Crystal  System  Functional  Remark  Result
bare W(110) surface  reaction Mo(NtBu)2(NMe2)2 → Mo(NtBu)2(NMe2)* + NMe2* (Mo(NtBu)2(NMe2)2 = bis(tert-butylimido)bis(dimethylamido)molybdenum) at a full inhibitor layer of butanethiol (bound by BuSH → C4H9S* + ½ H2; 6.1 per nm²), 10 Pa gas pressure, 1.48 nm² cell  transition-state theory on rev-vdW-DF2//r²SCAN+rVV10  not checked against measurements; a surface atom is drawn up, over an unknown barrier; from a constrained structure, not a true saddle; with estimated vibrations  log10 of the forward rate constant from the adsorbed state (s⁻¹) at 250 °C -80.4
OH-terminated amorphous HfO2 (6.7 OH nm⁻²)  reaction HfCl4 → HfCl3* + Cl* at a full inhibitor layer of imidazole (bound by imidazole + OH* → C3H3N2* + H2O; 3.3 per nm²), 10 Pa gas pressure, 1.19 nm² cell  transition-state theory on ωB97M-V//r²SCAN+rVV10  not checked against measurements; from a constrained structure, not a true saddle; one patch of a glass that a learned potential made; with estimated vibrations  log10 of the forward rate constant from the adsorbed state (s⁻¹) at 250 °C 6.0
bare Cu(111) surface  reaction HfCl4 → HfCl3* + Cl* at a full inhibitor layer of octylphosphonic acid (bound by OctPO3H2 → PC8H18O3* + ½ H2; 5.4 per nm²), less one molecule per cell,, 10 Pa gas pressure, 1.48 nm² cell  transition-state theory on rev-vdW-DF2//r²SCAN+rVV10  not checked against measurements; from a constrained structure, not a true saddle; the inhibitors move aside, over an unknown barrier; the reference layer relaxed to a lower form; the top may be a constrained point on the way into the layer; with estimated vibrations  log10 of the forward rate constant from the adsorbed state (s⁻¹) at 250 °C -3.3
bare Ru(0001) surface  reaction [C8H17S]* + Hf(NMe2)4 → NMe2* + [C8H17S]Hf(NMe2)3 (Hf(NMe2)4 = tetrakis(dimethylamido)hafnium) at a full inhibitor layer of 1-octanethiol (bound by OctSH → C8H17S* + ½ H2; 5.7 per nm²), less one molecule per cell,, 10 Pa gas pressure, 1.57 nm² cell  transition-state theory on rev-vdW-DF2//r²SCAN+rVV10  not checked against measurements; from a constrained structure, not a true saddle; the reference layer relaxed to a lower form; with estimated vibrations  log10 of the forward rate constant from the adsorbed state (s⁻¹) at 250 °C -38.2
bare TiN(100)  reaction [C3H7O]* + MoO2Cl2 → Cl* + [C3H7O]MoO2Cl at a full inhibitor layer of isopropanol (bound by iPrOH → C3H7O* + ½ H2; 5.0 per nm²), 1.78 nm² cell, gas at 10 Pa  transition-state theory on optB88-vdW//r²SCAN+rVV10  not checked against measurements; from a constrained structure, not a true saddle; its electronic state is in doubt; the adsorbed precursor is ionized, so this holds only at about one per cell; the products lie above the transition state; the top may be a constrained point on the way into the layer; with estimated vibrations  log10 of the forward rate constant from the adsorbed state (s⁻¹) at 400 °C 0.7
amorphous SiO2 with 4.1 OH per nm²  reaction [C8H17O3P]H* + MoCl5 → [C8H17O3P]MoCl4* + HCl at a full inhibitor layer of octylphosphonic acid (bound by OctPO3H2 + OH* → PC8H18O3* + H2O; 4.1 per nm²), less one molecule per cell,, 1.45 nm² cell, gas at 10 Pa  transition-state theory on rev-vdW-DF2//r²SCAN+rVV10  not checked against measurements; from a constrained structure, not a true saddle; one patch of a glass that a learned potential made; the products lie above the transition state; the reference layer relaxed to a lower form; the slab has a lower form; with estimated vibrations  log10 of the forward rate constant from the adsorbed state (s⁻¹) at 400 °C 2.0
bare Pt(111) surface  reaction [C2H3O2]* + Hf(NMe2)4 → NMe2* + [C2H3O2]Hf(NMe2)3* (Hf(NMe2)4 = tetrakis(dimethylamido)hafnium) at a full inhibitor layer of acetic acid (bound by AcOH → C2H3O2* + ½ H2; 7.2 per nm²), 10 Pa gas pressure, 1.67 nm² cell  transition-state theory on rev-vdW-DF2//r²SCAN+rVV10  not checked against measurements; a structure isn't fully relaxed; from a constrained structure, not a true saddle; with estimated vibrations  log10 of the forward rate constant from the adsorbed state (s⁻¹) at 250 °C -24.9
wz-CoO(0001) with 5.7 bridging OH nm⁻², as a model of the native oxide on cobalt  reaction O-H* + Hf(NMe2)4 → O-Hf(NMe2)3* + HNMe2 (Hf(NMe2)4 = tetrakis(dimethylamido)hafnium) at a full inhibitor layer of ethanol (bound by EtOH + OH* → C2H5O* + H2O; 5.7 per nm²), less one molecule per cell,, 10 Pa gas pressure, 1.40 nm² cell  transition-state theory on rev-vdW-DF2//r²SCAN+rVV10  not checked against measurements; this method nearly closes the oxide's gap; with estimated vibrations  log10 of the forward rate constant from the adsorbed state (s⁻¹) at 250 °C -6.7